First-principles data

[DFT-HSE06] Nb2SbO7F (Cmmm), -1.5% biaxial strain in the (001) plane: lattice constant a = 6.326 Å, lattice constant b = 10.54 Å, lattice constant c = 3.810 Å, density = 5.734 g/cm³, mean distance to the nearest neighbour = 1.942 Å, shortest distance from F to its first shell of neighbours = 2.061 Å